{"compound": "cubic Mo", "space_group": "Im-3m", "system": "decohesion at a (100) layer of beryllium atoms substituting for molybdenum, 2.52 Be atoms/nm² (1 per 4 primitive surface cells), charge-neutral supercell, cleaved between atomic layers 1.58 Å apart", "method": "PBEsol on rescaled r²SCAN geometries", "remark": "not checked against measurements; may be of another magnetic state", "change in the work of rigid separation from the pure host value, per beryllium atom [eV]": -1.43, "σ_max of the rigid traction–separation curve (estimated at the r²SCAN peak position) [GPa]": 40.7, "relative shift of the maximum traction from the pure-crystal value, estimated at the opening of maximum traction in r2SCAN [%]": -3.6}